DFT results

1. CsPtO2 (Cmcm): r²SCAN+rVV10 shifted to the HSE06 gap index of refraction at 589 nm 1.67
2. Sr3LaFe2O8 (Amm2): r²SCAN+U shifted to the HSE06 gap index of refraction at 589 nm 1.40
3. RbSr2IrO5 (Immm): r²SCAN shifted to the HSE06 gap index of refraction at 589 nm 1.78
4. RbMnH2Cl8 (P-1): r²SCAN+U+rVV10 shifted to the HSE06 gap index of refraction at 589 nm along a principal axis tilted 15° from a 1.85, refractive index n for 589 nm light polarised at 17° to the c axis 2.23, n(589 nm) at 34° from the b axis 2.46